Calculated properties

HSE06-D3(BJ)//r²SCAN+rVV10 gives the reaction O-H* + HfCl4 → O-HfCl3* + HCl at a full inhibitor layer of butanethiol (bound by BuSH → C4H9S* + H*; 0.7 per nm²) on dried amorphous SiO2, with strained, exposed Si and 1.4 free OH per nm² (1.45 nm² cell) (remark: not checked against measurements; one patch of a glass that a learned potential made; the slab has a lower form) a transition-state energy (relative to the separated reactants) of -0.37 eV, an activation barrier (from the adsorbed state) of 0.75 eV, a shift of the transition-state energy by the inhibitor (inhibited less uninhibited surface, each at its best site) of 0.05 eV, a reaction energy (from the separated reactants to the adsorbed products) of -0.51 eV and a reaction energy (from the separated reactants to the separated products) of -0.29 eV.